We ran GGA-PBEsol on Mo9WNb2 (space group Immm) (remark: doubtful) and found that its NbMo3–WMo3 mixing energy (Immm endmembers as reference) is -3.881 meV/atom.